{"formula": "freestanding HfO2 membrane with (201) faces and 3 cation layers, derived from the antipolar orthorhombic Pbca polymorph", "case": "Miller indices referred to a 10.0 × 5.2 × 5.0 Å cell, clean surface", "xc": "LDA on r2SCAN+rVV10 geometries", "remark": "not checked against measurements", "parent-crystal ΔE vs. bulk monoclinic (P21/c) [meV per cation]": 28.9}